Computed values

AlKS2 in C2, Sn on the Al site (site 2 of 2), sublattice concentration 1/8 by DD-RSH-CAM (remark: doubtful) -> calculated widest DOS gap near the Fermi level EF 2.770 eV
AlCoHf in P31m, Ga on the Co site (9-fold site), sublattice concentration 1/9 by HSE06 -> near-Fermi-level density of states (DOS, window half-width ≈ 0.4 eV) 0.423 states/eV per atom